Computed values

Compound & Symmetry & Case & Functional & Remark & ΔE_sub [eV] \\
\hline
InGaZnO4 & R3m & O-site N (N(O)) (next to 1 Ga and 3 In), sublattice concentration 1/16 & PBEsol & doubtful: it includes the strain energy of another functional's geometry & 4.68 \\